Simulation summary

| Compound | Space group | Method | Formation energy [eV per atom] | experiment |
|---|---|---|---|---|
| sodium hydride (NaH) | Fm-3m | r2SCAN0 | -0.30 | formation enthalpy = -13.7 kcal/mol, or -0.297 eV/atom (rock-salt, 298 K) |
| L12 CrPt₃ | Pm-3m | r2SCAN+D3 | -0.33 | - |
| defect chalcopyrite zinc gallium selenide | - | revTPSS | -0.62 | - |
| Tl₃TaS₄ | I-43m | LAK | -0.93 | - |
| cesium sodium bismuth chloride (Cs₂NaBiCl₆) | Fm-3m | revPBE+D3 | -1.79 | - |
| ytterbium telluride (YbTe) | Fm-3m | revPBE+D3 | -1.58 | - |
| pyrite-type manganese diselenide | Pa-3 | r2SCANh | -0.73 | formation enthalpy = -180.5 kJ/mol (single crystal, 298.15 K, recalculated from 630-760 K with estimated heat capacity, emf) |
| RbSn₂Br₅ | I4/mcm | revPBE | -1.03 | - |